DFT results

## tetragonal CuLi4KO2Se in P4/mmm, tetragonal
MACE-MPA-0 (machine-learned potential) results
heat of formation: -1.26 eV per atom

## rhombohedral Hf-Ti-Mn compound Hf2Ti3Mn in R-3m, rhombohedral
optPBE-vdW results
heat of formation: -0.05 eV per atom

## tetragonal Zn-Y-Pd compound ZnYPd2 in P4/mmm, tetragonal
r2SCAN+rVV10 results
heat of formation: -0.71 eV per atom

## Ba2SrIn2AsP3 in Cm
PET-MAD-S 1.6 (machine-learned potential) results
heat of formation: -1.02 eV per atom

## orthorhombic strontium magnesium sulfide (SrMg3S4) in Cmmm, orthorhombic
GGA-PBEsol results
heat of formation: -1.60 eV per atom

## TaIrRhZn in I-4m2
SevenNet-l3i5 (machine-learned potential) results
heat of formation: -0.56 eV per atom

## tetragonal magnesium neodymium platinum germanide (MgNdPtGe2) in I-4m2, tetragonal
PET-OMat-S (machine-learned potential) results
heat of formation: -0.79 eV per atom

## rhombohedral Ca-Mg-Cu compound Ca2Mg3Cu in R-3m, rhombohedral
GGA-PBEsol results
heat of formation: -0.06 eV per atom

## tetragonal Sr-Mg-Cu compound SrMg2Cu2 in I4/mmm, tetragonal
MS2 results
remark: doubtful: it includes the strain energy of another functional's geometry
heat of formation: -0.02 eV per atom

## orthorhombic Cs-Na-Bi compound CsNa2Bi in Pmmn, orthorhombic
MACE-MPA-0 (machine-learned potential) results
heat of formation: -0.39 eV per atom

## tetragonal strontium hafnium selenide (Sr2HfSe4) in I4/mmm, tetragonal
r2SCAN+SOC results
heat of formation: -1.88 eV per atom

## monoclinic InHg2AgSe3S in Cm, monoclinic
LDA results
heat of formation: -0.33 eV per atom